Calculated properties

r2SCANh predicts that Ca2TiO4 [P21/c] has a V/N of 13.4 Å³ per atom.
r2SCAN+rVV10 gives GaRbSnTe4 [P4/nbm, No. 125] a V/N of 38.1 Å³ per atom.
r2SCAN+rVV10 gives N16Se3Si8W4 [P1, No. 1] a V/N of 13.7 Å³ per atom.
DFT (PBE) gives Li2Ce2Si3 [Cmcm] a V/N of 19.4 Å³ per atom.